Simulation summary

CuAgAl2C2O2Cl8 (P1, No. 1), -0.75% axial strain in the [010] direction
functional: DD-RSH-CAM
computed band gap: 8.4 eV